amorphous InGaZnO$_{4}$, 12 O atoms (those within 4 Å of the defect) at an O vacancy (charge +2; the missing O was bonded to 2 In and 1 Zn; nearest metals Zn at 2.0 Å, In at 2.1 Å, In at 2.3 Å, Zn at 2.7 Å and Zn at 3.1 Å) by r²SCAN (remark: not checked against measurements; a learned potential made the glass; without the cell's charged background, about 0.2 eV higher per unit of positive charge) -> mean initial-state O 1s binding-energy shift (relative to the same atoms without the defect) 0.16 eV
a-SiO$_{2}$ (4.1 OH/nm²), reaction O-H* + Mo(C6H6)2 → O-Mo(C6H6)(C6H6·H)* at a full inhibitor layer of bis(dimethylamino)dimethylsilane (bound by SiMe2(NMe2)2 + H* → SiC4H12N* + C2H7N; 2.1 per nm²), 1.45 nm² cell by HSE06-D3(BJ)//r2SCAN+rVV10 (remark: not checked against measurements; one patch of a glass that a learned potential made; the slab has a lower form) -> activation barrier (from the adsorbed state) 2.68 eV
the Σ7 (21-30)[0001] symmetric tilt grain boundary in hcp Ti by LDA + Landauer transport (remark: the same calculation in r2SCAN missed its lab check; a lower structure may exist; may depend on the cell's size; its magnetic state is unsure) -> specific resistance 2.23 fΩ m², mean electron reflection probability 58.7 %, Landauer conductance per area 0.2635 ×10¹⁵ S/m²
Ni$_{4}$Y$_{3}$B$_{4}$C$_{3}$ (I4/mmm, tetragonal), r2SCAN structure by r²SCAN -> ballistic conductance per area (across the (001) plane) 0.287 ×10¹⁵ S/m², ballistic conductance per area (across the (100) plane) 0.386 ×10¹⁵ S/m², ballistic conductance per area (across the (110) plane) 0.418 ×10¹⁵ S/m², ballistic conductance per area (across the (101) plane) 0.385 ×10¹⁵ S/m², ballistic conductance per area (across the (111) plane) 0.417 ×10¹⁵ S/m²
Ni adatom defect in free-standing monolayer MoS$_{2}$ (2H phase) by r2SCAN+rVV10 with spin–orbit coupling (remark: such values missed their lab check) -> transition level above valence band (+1/0) -0.01 eV, transition level below conduction band (+1/0) 1.74 eV, transition level relative to the vacuum level (+1/0) -6.13 eV
vapor-phase conversion of MoI$_{4}$ and AlH(CH$_{3}$)$_{2}$ into MoHI$_{3}$ and Al(CH$_{3}$)$_{2}$I by exchange of ligands by ωB97X-D3(BJ) -> reaction entropy at 298 K and 1 bar 24.4 J/(mol K), zero-point contribution to the reaction enthalpy 2.1 kJ/mol
O-transfer step from adsorbed CH$_{2}$CHCHCH$_{2}$O to the Ru(10$\bar{1}$1) surface, CH$_{2}$CHCHCH$_{2}$O* → CH$_{2}$CHCHCH$_{2}$* + O* by harmonic transition-state theory on optB88-vdW//rev-vdW-DF2 (remark: the same calculation in rev-vdW-DF2 missed its lab check on barriers) -> log10 of the forward rate constant in s⁻¹ (200 °C) 6.2, log10 of the forward rate constant in s⁻¹ (300 °C) 7.6, log10 of the forward rate constant in s⁻¹ (400 °C) 8.6, log10 of the backward rate constant in s⁻¹ (300 °C, per site at unit coverages) -0.2
bare copper(110), reaction Hf(NMe2)4 → Hf(NMe2)3* + NMe2* (Hf(NMe2)4 = tetrakis(dimethylamido)hafnium) at a full inhibitor layer of butanethiol (bound by BuSH → C4H9S* + ½ H2; 5.6 per nm²), 1.08 nm² cell by rev-vdW-DF2//r2SCAN+rVV10 (remark: not checked against measurements; a surface atom is drawn up, over an unknown barrier; from a constrained structure, not a true saddle; the inhibitors move aside, over an unknown barrier) -> transition-state energy (relative to the separated reactants) 3.79 eV, activation barrier (from the adsorbed state) 4.27 eV
otherwise H-covered Si(110), band of the Si-H stretch of SiH3 bonded to Ge (2 modes per cell) at the reacting site after the step Si2H6(g) → SiH3* + SiH3* (at two bonded surface atoms (bare Ge and bare Ge)), 1.3 nm² cell by GGA-PBEsol (remark: the product may have lower forms) -> mean length of the stretching bonds 1.496 Å
β-Si3N4 (P63/m), Ge on Si's site next to interstitial H, charge 0, spin 1/2, about Cs symmetry, nucleus: N with 2 Si at 1.72 Å and 1 Ge at 1.85 Å, 1.85 Å from the atom with the most spin by HSE (remark: this charge is never the stable one) -> net p spin on the atom (in its PAW sphere) 0.098 electrons
the gas-phase ligand exchange Ti(CH3)Cl3 + AlH3 → TiH(CH3)Cl2 + AlH2Cl by collision-limit rate theory on PW6B95-D3(BJ)//ωB97X-D3(BJ) (remark: not checked against measurements; no saddle was found, and the real rate may be far lower) -> log10 of an upper bound on the rate constant in cm³ molecule⁻¹ s⁻¹ (100 °C, high-pressure limit) -11.9, log10 of an upper bound on the rate constant in cm³ molecule⁻¹ s⁻¹ (200 °C, high-pressure limit) -11.0, log10 of an upper bound on the rate constant in cm³ molecule⁻¹ s⁻¹ (300 °C, high-pressure limit) -10.4, log10 of an upper bound on the rate constant in cm³ molecule⁻¹ s⁻¹ (400 °C, high-pressure limit) -10.1
one silver atom on an unsupported, defect-free monolayer of 1T-PtS$_{2}$ by r2SCAN+rVV10 (remark: this method missed its lab check; the highest hop lies on one face, not in the crossing) -> energy relative to the free atom (at the transition state for passing through) 1.74 eV, energy relative to bulk Ag (at the transition state for passing through) 4.91 eV
Br in place of one Si atom 0.3 Å below the Ni/Si-terminated NiSi(111) surface, axes b < a < c, Br relaxes off the site by r2SCAN+rVV10 on rescaled rev-vdW-DF2 geometries (remark: the same calculation in rev-vdW-DF2 missed its lab check on pure metals) -> substitution energy (Br taken from gaseous HBr minus ½ H2, Si returned to solid Si) -0.30 eV, segregation energy (from the like site 4.9 Å deep, negative if this site is favored) -3.72 eV
EI fragmentation C$_{2}$F$_{3}$I + e⁻ → [CF$_{2}$]⁺ + CFI + 2e⁻ (gas phase), parent molecule: trifluoroiodoethylene by B2GP-PLYP-D3(BJ)//ωB97X-D3(BJ) (remark: this method's mean absolute error is over its lab check's limit) -> thermochemical threshold energy at 0 K 15.08 eV
reaction TiI4* + Si* → TiI3* + SiI* on Si-terminated C54-TiSi2(111) by r2SCAN+rVV10//rev-vdW-DF2 (remark: the same calculation in rev-vdW-DF2 missed its lab check; the surface itself rearranges) -> activation barrier from the separately adsorbed reactants 0.19 eV
aqueous [Bi(C6H5N3)(H2O)8]³⁺, tricapped trigonal prismatic, singlet, ligand bound by 1 ring N, protonated at ring N; ligand, in any protonation state: benzotriazole by B3LYP-D4/C-PCM with no outer waters -> O-H bond length of the most positive H 0.972 Å, zero-point energy 796.5 kJ/mol, coordination number of Bi 9
dissociative ionization of gaseous GeCl$_{3}$(OAc) by electron impact to give GeCl$_{3}$, rearranged OAc⁺ and 2 outgoing electrons by PBE0-D3(BJ)//ωB97X-D3(BJ) (remark: not checked against measurements) -> thermochemical threshold energy at 0 K 11.38 eV
arsenic triselenide (C2/m, monoclinic), P at the Se position, on the 4i site with 3 As neighbours at a mean 2.64 Å, with the pure elements as reservoirs by r2SCAN+rVV10 with HSE06 band edges (remark: not checked against measurements) -> formation energy with Fermi level in mid gap 0.74 eV, most stable charge with Fermi level in mid gap -1 e
cuprite (cuprous oxide), As at the O position, in the growth that favours it most, with chemical potentials relative to the elements of -0.83 eV for As and -1.57 eV for O by r2SCAN with HSE06 band edges (remark: not converged with the cell's size; not checked against measurements) -> formation energy with Fermi level at valence band top (charge 0) 2.39 eV, formation energy with Fermi level at valence band top (charge -1) 3.68 eV, formation energy with Fermi level in mid gap 2.39 eV
Mo(cyclo-CCHCHCHCHCH)* → Mo* + cyclo-CCHCHCHCHCH* on Mo(110) by RPBE//rev-vdW-DF2 -> activation barrier from the adsorbed reactant 0.52 eV
bare diamond(100), with symmetric dimers (2×1), surface C atom (bonded to 3 C; level with the surface's top heavy atom; one of 16 alike) by r2SCAN ΔSCF on r2SCAN+rVV10 geometries -> initial-state part of the C 1s shift (relative to the substrate's own line) -0.77 eV
AlB2-type niobium diboride, averaged over orientations, single crystal with fully diffuse surfaces by r2SCAN + a Boltzmann size-effect model (remark: not checked against measurements; its bulk resistivity comes from a calculation that missed its lab check) -> thin-film resistivity at 295 K (5 nm thick) 15.7 μΩ cm, thin-film resistivity at 295 K (10 nm thick) 12.7 μΩ cm, thin-film resistivity at 295 K (20 nm thick) 11.2 μΩ cm, thin-film resistivity at 295 K (50 nm thick) 10.3 μΩ cm
TiO$_{2}$ in the rutile structure with Zn on 1 of the Ti sites and F on 2 of the O sites in 8 formula units, lowest arrangement found, stress-free, space group C2/m by HSE06 on r2SCAN+rVV10 geometries (remark: not checked against measurements) -> calculated band gap 3.75 eV
non-defect O atom near the interface of a-InGaZn$_{4}$O$_{7}$ with an a-HfO$_{2}$ overlayer, 0.9 Å into the amorphous InGaZn4O7 from interface 2, total charge +1, reaction: O-H → H on another O, sought towards the channel's middle by r²SCAN (remark: one path at one site in one model; only H's modes are counted, with one too many at the saddle; not checked against measurements) -> zero-point correction to the forward barrier (with hydrogen) 0.010 eV, zero-point correction to the forward barrier (with deuterium) 0.007 eV, zero-point correction to the reverse barrier (with hydrogen) 0.001 eV, zero-point correction to the reverse barrier (with deuterium) 0.001 eV, zero-point correction to the reaction energy (with hydrogen) 0.009 eV, zero-point correction to the reaction energy (with deuterium) 0.007 eV